Computed values

Ti3FeCo2 (P-3m1) / r2SCAN meta-GGA / density of states at the Fermi level 0.48 per eV per atom
BaLaPd4 (F-43m) / r2SCAN meta-GGA / density of states at the Fermi level 0.63 per eV per atom
AuRh₂Ti₃ (P4/mmm) / r2SCAN meta-GGA / density of states at the Fermi level 0.77 per eV per atom
In₃PdBa (I4mm) / r2SCAN meta-GGA / density of states at the Fermi level 0.49 per eV per atom